First-principles data

## BaMgPt (Pnma)
DFT (LDA) results
theoretical VBM–CBM gap: 0.00 eV

## P3PbSn2 (C2/m)
DFT-HSE06 results
theoretical VBM–CBM gap: 0.00 eV

## BiO8P2Sb (Pm)
DFT-r2SCAN results
theoretical VBM–CBM gap: 4.34 eV

## Bi2O8SiW (I-4)
DFT-HSE06 results
theoretical VBM–CBM gap: 3.34 eV